| Crystal | Symmetry | Case | Method | Remark | Result |
|---|---|---|---|---|---|
| molybdenite (MoS₂) | P6₃/mmc | substitutional Cl impurity at the S site, net spin 0 μB at charge +1 and 1 μB at charge 0 | r²SCAN | this method missed its lab check | transition level above valence band (+1/0) 0.69 eV; transition level below conduction band (+1/0) 0.30 eV |
| an adatom of Ga on free-standing monolayer 2H-MoTe2 | - | - | rev-vdW-DF2 | such values missed their lab check | transition level above valence band (+1/0) 0.80 eV; transition level below conduction band (+1/0) 0.31 eV; transition level relative to the vacuum level (+1/0) -4.28 eV; transition level above valence band (0/-1) 1.38 eV; transition level below conduction band (0/-1) -0.27 eV; transition level relative to the vacuum level (0/-1) -3.70 eV |
| monoclinic HfO₂ | P2₁/c | substitutional Mg impurity at the Hf site paired with H at an interstitial site, net spin 1 μB at charge 0 and 0 μB at charge -1 | DD-r²SCAN | one charge is never the lowest (negative U) | transition level above valence band (0/-1) 1.18 eV; transition level below conduction band (0/-1) 5.40 eV |
| HfZrO4 | Pc | Rh on Hf's site, net spin 1 μB at charge -4 and 0 μB at charge -5, in a metastable form at charge -5 | DD-r²SCAN | it has rearranged away from the named sites; one charge is never the lowest (negative U) | transition level above valence band (-4/-5) 5.62 eV; transition level below conduction band (-4/-5) 0.71 eV |